First-principles data

diamond(100)-(2×1), with one H on each dimer atom, surface C atom (bonded to 4 C; 0.8 Å below the surface's top heavy atom; one of 16 alike) by r2SCAN ΔSCF on r2SCAN+rVV10 geometries => carbon 1s ionisation energy referred to the vacuum level and calibrated against one measured line 288.33 eV, ΔBE(C 1s) vs. the substrate peak 0.02 eV, initial-state C 1s chemical shift referenced to the substrate signal -0.05 eV, C 1s final-state shift vs. the substrate line 0.07 eV
the gas-phase dissociative electron attachment e⁻ + ZrCl3(NH2) → ZrCl3⁻ + NH2 by B2GP-PLYP-D3(BJ)//ωB97X-D3(BJ) (remark: not checked against measurements; a ground state's spin is unsure; spin-contaminated) => thermochemical threshold Eth(0 K) 2.98 eV
the gas-phase ion-pair formation e⁻ + Li(O2CH) → Li⁺ + O2CH⁻ + e⁻ by PBE0-D3(BJ)//ωB97X-D3(BJ) (remark: not checked against measurements) => thermochemical threshold Eth(0 K) 7.29 eV
bixbyite In₂O₃, interstitial Mg atom (Mgᵢ), in the energetically most favorable arrangement on its migration route by HSE06 (remark: not checked against measurements) => minimum eigenvalue of the elastic dipole tensor P(q = +2), electron chemical potential at the VBM (positive for a defect that expands the host) 6.2 eV, second-largest principal value of the elastic dipole tensor Pij at q = +2 with the Fermi level at the valence band edge (positive sign for expansion) 6.2 eV, most positive principal value of the elastic dipole tensor for charge state +2, Fermi level pinned at the VBM (positive for an expansive defect) 10.7 eV
Pd substituting for one Ir atom in the first layer of the Ir(111) surface by BEEF-vdW on rescaled rev-vdW-DF2 geometries (remark: the same calculation in rev-vdW-DF2 missed its lab check on pure metals) => energy to replace one iridium atom with palladium using the elemental solids as reservoirs -0.16 eV, energy of the impurity at this site relative to the same kind of site 4.4 Å deep (negative means more stable here) -0.63 eV
reaction NiCl₂(PH₃)(g) + e⁻ → NiCl₂⁻(g) + PH₃⁺(g) + e⁻ by B2GP-PLYP-D3(BJ)//ωB97X-D3(BJ) (remark: not checked against measurements) => thermochemical threshold Eth(0 K) 7.10 eV
5-layer stack of BN in Ab Ca Bc Ab Ba stacking, bottom-up stacking notation, uppercase anions by HSE06 on r2SCAN+rVV10 geometries (remark: not checked against measurements) => calculated energy gap 5.4 eV
Na adatom on a free-standing 1H-MoSe₂ monolayer with two neighbouring V_Se2 column vacancies, top and bottom Se missing in each by HSE06+rVV10 on r2SCAN+rVV10 geometries (remark: the same calculation in r2SCAN+rVV10 missed its lab check) => depth of the deepest binding site below the free-atom energy (positive if bound) 2.54 eV, ΔETS for atom permeation, referenced to the gas-phase atom -0.95 eV, energy at the most stable site relative to an adatom on the pristine sheet -1.38 eV, energy of the penetration transition state referenced to the adatom on the pristine sheet 0.21 eV
free-standing (101) slab of polar orthorhombic (Pca21) Hf₀.₅Zr₀.₅O₂ with 8 cation layers, 1×2 slab, polar along c, layer-by-layer Hf/Zr ordering, each 74 Å² cell carrying 3 added OH⁻ on its positive face and as many H⁺ on its negative face by one-shot HSE06 on r2SCAN+rVV10 orbitals and geometries (remark: not checked against measurements; sensitive to the arrangement of H; the k-mesh can miss a band edge) => electron affinity (EA) based on the bulk conduction band edge, on the face with positive polarisation charge 1.47 eV, electron affinity E_vac − EC (bulk EC, surface with negative bound polarization charge) 0.45 eV
Si_2O≡Si dangling bond near the Si(001)/HfO₂ interface, 0.4 Å into the Si from interface 1, the upper (001) face of Si against HfO2, total charge +1, reaction: among the atoms of Si-H + H in a bond of the channel, a step that breaks Si-H, Si-O and Si-H and forms Si-Si, Si-H, O-H and Hf-O by HSE06 (remark: one path at one site in one model; a more direct path may be much lower; not checked against measurements) => ΔE‡ (forward) 2.87 eV, reverse barrier 2.08 eV
hydroxyl-covered (0001) plane of α-phase Al₂O₃ with 15.3 × 10¹⁴ bridging OH groups per cm², ordered monolayer of the silanetriol C12H12O3Si (O-H* + R-Si(OH)3 → O-Si(OH)2R* + H2O, R = biphenyl-4-yl) by rev-vdW-DF2 (remark: this kind of calculation missed its lab check; the silanes aren't cross-linked) => energetically most favourable coverage on a per-molecule basis, of 3.41 and 5.11 3.41 molecules/nm²
Mo (Im-3m), Fe migration by the vacancy mechanism, on Mo's site, paired with a vacancy of Mo by r2SCAN => Bader charge on Fe at the saddle point -0.09 e, local magnetic moment on Fe in the transition state 2.72 μB, saddle-point relaxation volume -9.3 Å^3, d_min(Fe-Mo) at the TS 2.65 angstrom
Rh + S⁺ dissociation channel of gas-phase RhS⁺ by ωB97M-V//ωB97X-D3(BJ) (remark: not checked against measurements; a ground state's spin is unsure; an atom's spin-orbit lowering may be too small) => dissociation energy at 0 K 5.67 eV
amorphous Si₃N₄ surface with 4.3 NH₂ nm⁻² and 4.3 NH nm⁻², reaction SiMe3(NHSiMe3) → hmds* + H* (by N-H scission, opening one of the surface's Si-N bonds; SiMe3(NHSiMe3) = hexamethyldisilazane), supercell area of 1.16 nm² by HSE06-D3(BJ)//r2SCAN+rVV10 (remark: not checked against measurements; its edge-sharing tetrahedra may be unusually reactive; one patch of a glass that a learned potential made; the slab has a lower form) => ΔE_rxn (separated reactants → adsorbed products, surface annealed) -0.22 eV
Si (#227), Mg_Si at the 90° Shockley partial, Burgers vector 1/6⟨112⟩, line along ⟨110⟩, glide plane (111), core structure: glide set, with the double-period reconstruction, one defect per 15.4 Å of line by HSE06 on r2SCAN geometries (remark: not checked against measurements) => most stable charge state at the dislocation core with the Fermi level at mid-gap 0.00 e, ground-state charge of the defect in bulk material away from the dislocation, EF at the middle of the band gap -1 e, core-site defect level (+1/0) above bulk Ev 0.15 eV, core-site defect level (0/-1) above bulk Ev 0.75 eV, core-site defect level (-1/-2) above bulk Ev 0.80 eV, charge transition level ε(+1/0) in the bulk, relative to the VBM 0.24 eV
TaC (#225), Ru substitutional on Ta (RuTa), rich conditions defined by equilibrium with the elemental solids or by vacancy formation energies falling to zero, other intermetallic or compound phases disregarded by RPBE on r2SCAN geometries (remark: not checked against measurements) => defect formation energy of dissolved Ru, Ta-rich chemical potentials, bulk Ru reference 2.23 eV, defect formation energy of dissolved Ru, C-rich chemical potentials, bulk Ru reference 1.81 eV
HfO₂/SiO₂ bilayer on (110) silicon, Si dangling bond (backed by three Si, a centre of the Pb family) (charge -1; 0.4 Å into the Si from the Si/SiO2 interface at the channel's upper face; nearest its centre are Si at 0.0 Å, Si at 2.3 Å and Si at 2.3 Å) in a stack by PBEsol on HSE06 geometries (remark: atoms' shifts narrowly missed their lab check; one small model of the interface) => change in initial-state Si 2p binding energy caused by the defect at one atom 0.0 Å from its centre -0.95 eV, initial-state ΔBE(Si 2p) due to the defect (avg. of 2 atoms, 2.3 Å from defect center) -0.44 eV, change in initial-state Si 2p binding energy caused by the defect at one atom 2.4 Å from its centre -0.43 eV, change in initial-state O 1s binding energy caused by the defect at one atom 3.2 Å from its centre -0.36 eV, defect-induced O 1s XPS binding energy shift in the initial-state approximation for the one atom of the lower-valued of 2 types located 3.4 Å from the center of the defect -0.37 eV, defect-induced O 1s core-level binding energy shift (initial-state approximation, single atom at 3.4 Å from the defect centre, higher-valued of 2 groups there) -0.18 eV
4H-SiC (#186), F–vacancy defect pair (FC–VSi), Si on h and C on k, m = 2 μB at charge +1, m = 1 μB at charge 0, q = 0 in a metastable configuration by DD-r2SCAN (remark: such barriers missed their lab check, and real ones can be far lower) => electron capture barrier from Marcus theory (initial charge state +1) 0.98 eV, classical hole capture barrier at charge 0 from the configuration coordinate diagram 2.02 eV, ΔEb for h⁺ capture (Marcus), initial charge state 0 1.54 eV
ZnTe (#216), I replacing Te at the coherent twin interface with (111) twin plane, rotational twin, charge state +1 by r2SCAN => Bader charge of I at the site nearest the fault plane -0.48 e, distance between iodine and its closest atom, for I on the site nearest the fault plane 2.886 angstrom, net atomic charge of I from Bader analysis, far from the fault -0.48 e, dNN(I) far from the fault 2.888 angstrom
the Al adatom on Au-terminated fluorite AuAl2(100), ideal cut, lowest-energy termination by r2SCAN (remark: not checked against measurements; its lowest form is 2 × Al vacancy plus 3 × Al adatom; may not be converged with the cell's size; this ideal face wouldn't be stable in equilibrium) => harmonic transition state theory attempt frequency 2.0 THz, magnitude of the imaginary frequency at the transition state 2.7 THz
NbIr (#123), after r2SCAN structural relaxation by LAK + Boltzmann transport with a constant relaxation time (remark: the same calculation in r2SCAN missed its lab check on Hall coefficients for a constant mean free path; the lattice has imaginary phonons at 295 K in one or more functionals) => ordinary Hall coefficient R0 at 295 K in a weak field parallel to a (negative for electron-like carriers) 1.50 ×10⁻¹⁰ m³/C, low-field ordinary Hall coeff. (295 K, B ∥ c, n-type negative) 0.958 ×10⁻¹⁰ m³/C, orientationally averaged weak-field ordinary Hall coefficient at 295 K 1.32 ×10⁻¹⁰ m³/C
dissociation step *Ti(NH₂)F₃ → *TiF₃ + *NH₂ on the (100) facet of TiN terminated by both N and Ti by rev-vdW-DF2 (remark: this method puts whole depositions too far uphill) => ΔE of reaction with adsorbates at infinite separation 1.79 eV
clean Cu(111), (cyclopentadienyl)tris(dimethylamido)hafnium adsorbed on a full inhibitor layer of pyridine (bound by pyridine → C5H4N* + ½ H2; 4.7 per nm²), less one molecule per cell,, supercell area of 1.48 nm² by transition-state theory on optB88-vdW//r2SCAN+rVV10 (remark: not checked against measurements; with estimated vibrations) => Arrhenius parameter Ea of molecular desorption at 250 °C 1.00 eV, log10 k_des (k_des in s⁻¹) for desorption of the intact molecule at 150 °C 7.2, log10 k_des (k_des in s⁻¹) for desorption of the intact molecule at 250 °C 9.5, log10 k_des (k_des in s⁻¹) for desorption of the intact molecule at 350 °C 11.0
aqueous cleavage of the B-O bond of [B(OH)3-OSiH3]⁻ (a cluster model of borosilicate glass) by HF with H3O⁺, 3 further explicit waters, etchant at 1 mol/L, its parts already together, dissociative path by LC-ωPBE-D3(BJ)/SMD//B3LYP-D4 (remark: this method missed its lab check) => activation free energy at 25 °C (largest rise from the reactants or any earlier minimum) 34.9 kJ/mol, log10(k_Eyring/s⁻¹) per bond at 25 °C with 1 mol/L pre-associated etchant 6.7
gaseous HfCp2Br, name: bromobis(cyclopentadienyl)hafnium by B2GP-PLYP-D3(BJ)//ωB97X-D3(BJ) (remark: not checked against measurements) => IP_vert 5.88 eV, adiabatic ionisation energy 5.86 eV, VEA 0.34 eV, adiabatic electron affinity 0.55 eV, vertical detachment energy (VDE) of the anion 0.66 eV
amorphous In-Ga-Zn-O (In:Ga:Zn = 1:3:6), O atom (bonded to 1 Ga and 3 Zn; 3.78 Å from the defect) at interstitial H (charge -1; as H on metal; nearest metals Ga at 1.6 Å, Zn at 2.1 Å, In at 2.7 Å, Zn at 3.2 Å and Ga at 3.3 Å) by r2SCAN (remark: such values missed their lab check; a learned potential made the glass; usually not the lowest form at this charge; includes a lasting rearrangement of the glass) => ¹⁷O quadrupole coupling constant (C_Q) 3.51 MHz, EFG asymmetry parameter η 0.29
Co (P63/mmc), randomly placed P atoms on Co sites, 6.2 per 100 lattice sites, begun with parallel moments by PBEsol => site-averaged absolute magnetic moment 1.36 μB, largest absolute magnetic moment on any atom 1.60 μB
PO* → O* + P* on Si-terminated Mo₃Si(110) by harmonic transition-state theory on r2SCAN+rVV10//rev-vdW-DF2 (remark: the same calculation in rev-vdW-DF2 missed its lab check on barriers; the saddle has no imaginary mode on a rigid slab) => log₁₀ of the forward rate constant kf (s⁻¹) at 200 °C 11.2, log₁₀ of the forward rate constant kf (s⁻¹) at 300 °C 11.5, log₁₀ of the forward rate constant kf (s⁻¹) at 400 °C 11.7, log10 of the reverse rate coefficient in s⁻¹ per surface site at 300 °C, for unit coverages of the reacting species 3.9
Si adatom on the Ni/Si-terminated L1_2-Ni₃Si(111) surface, bulk-truncated surface by PBEsol (remark: the same calculation in r2SCAN missed its lab check on pure metals' adatoms) => hopping barrier 0.60 eV, diffusion activation energy including the defect formation energy, for the stoichiometric crystal at 300 °C 1.69 eV
monoclinic (P21/c) ZrO2 with Gd on 12.5% of the cation sites and compensating vacancies on 3.12% of the O sites, stress-free, one quasi-random Zr28Gd4O62 cell by r2SCAN+rVV10 (remark: not checked against measurements) => Hill average of the bulk modulus, KH 177 GPa, Hill average of the shear modulus, μH 84 GPa
Mo(NH₂)Br₄(ad) → Mo(NH)Br₄(ad) + H(ad) on β-Mo₂N(001) (Mo/N-terminated) by harmonic transition-state theory on optB88-vdW//rev-vdW-DF2 (remark: the same calculation in rev-vdW-DF2 missed its lab check on barriers) => log₁₀ of the forward rate constant kf (s⁻¹) at 200 °C 0.7, log₁₀ of the forward rate constant kf (s⁻¹) at 300 °C 2.9, log₁₀ of the forward rate constant kf (s⁻¹) at 400 °C 4.5, log10 of the reverse rate coefficient in s⁻¹ per surface site at 300 °C, for unit coverages of the reacting species 1.5
beta-Ga₂O₃ (#12), W substitutional on Ga (WGa), 6-fold O-coordinated Ga site, mean distance 2.00 Å, total magnetic moment 1 μB for q = +2 and 2 μB for q = +1 by HISS (remark: the carrier changes its orbital on the way; the host also self-traps holes; such barriers missed their lab check, and real ones can be far lower) => ΔEb for h⁺ capture (Marcus), initial charge state +1 1.22 eV